Computed values

When Si(100)-(2×1), with one H on each dimer atom, after adsorbing 0.8 HF per nm² (1.18 nm² cell) is calculated with rev-vdW-DF2//r2SCAN+rVV10 (remark: a rebuilt layer, which a real surface needn't reach; r2SCAN+rVV10 missed its lab check on level shifts), the shift of the vacuum level from the unmodified surface (against the potential deep in the slab) is 0.15 eV.
We ran RPBE//rev-vdW-DF2 on dissociation of adsorbed SiH₂I into SiH₂* and I* on Si-terminated t-WSi₂(112) (tetragonal) (remark: no saddle, as the path falls straight to the products) and found that its energy of the proposed path's top above the adsorbed reactant is 0.34 eV.
When the gas-phase dissociative electron attachment e⁻ + TiCl(NH2)3 → TiCl(NH2)2⁻ + NH2 is calculated with B2GP-PLYP-D3(BJ)//ωB97X-D3(BJ) (remark: not checked against measurements; a ground state's spin is unsure), the thermochemical threshold energy at 0 K is 3.18 eV.
We ran PBE0-D3(BJ)//ωB97X-D3(BJ) on the gas-phase dissociative ionization e⁻ + SiMe2(NEtMe) → SiMe(NEtMe) + CH3⁺ + 2 e⁻ (remark: not checked against measurements) and found that its thermochemical threshold energy at 0 K is 12.16 eV.
We ran BEEF-vdW on rescaled rev-vdW-DF2 geometries on one nitrogen atom incorporated substitutionally on the silicon sublattice of tetragonal MoSi₂ at 2.3 Å below the Mo/Si-terminated (110) surface (relaxed N position: off-site) (remark: the same calculation in rev-vdW-DF2 missed its lab check on pure metals) and found that its substitution energy (N taken from gaseous NH3 minus 3/2 H2, Si returned to solid Si) is 3.81 eV and its segregation energy (from the like site 4.5 Å deep, negative if this site is favored) is -0.33 eV.
When MoO2Cl2 adsorbed on a full inhibitor layer of (dimethylamino)trimethylsilane (bound by SiMe3(NMe2) + H* → SiC3H9* + C2H7N; 3.4 per nm²), less one molecule per cell, on amorphous InGaZnO₄ surface bearing 6.9 OH groups per nm² (A = 1.16 nm², P = 10 Pa) is calculated with transition-state theory on rev-vdW-DF2//r2SCAN+rVV10 (remark: not checked against measurements; one patch of a glass that a learned potential made; the slab has a lower form; with estimated vibrations), the log10 of the equilibrium fractional coverage by the intact molecule, ignoring reactions (400 °C) is -5.6.
When a surface O atom (bonded to 2 Si, and to Hf of the adsorbate; 1.4 Å below the adsorbate-free surface's top heavy atom; one of 2 alike) beside intact adsorbed HfF4 on SiO₂ (amorphous, Si-CH₃ coverage 4.1 nm⁻²) (adsorption density 0.69 nm⁻²) is calculated with PBEsol ΔSCF on r2SCAN+rVV10 geometries (remark: its lab check passed, but had no case like this; one small patch, and a learned potential made the glass), the core-level O 1s binding energy (from the vacuum level of the adsorbate-free surface, calibrated to one measured line) is 537.59 eV and the core-level O 1s binding-energy shift (relative to the substrate's own line) is 0.28 eV.
We ran ωB97X-D3(BJ) on gaseous CuH and found that its dipole moment is 3.02 D.